First-principles data

With rev-vdW-DF2, we obtain for Ni(CH<sub>3</sub>CH(CH<sub>2</sub>)NCHCHNCH(CH<sub>3</sub>)CH<sub>3</sub>) on the Al-terminated NiAl(100) surface a longest C-N bond length within the adsorbate of 1.51 Å.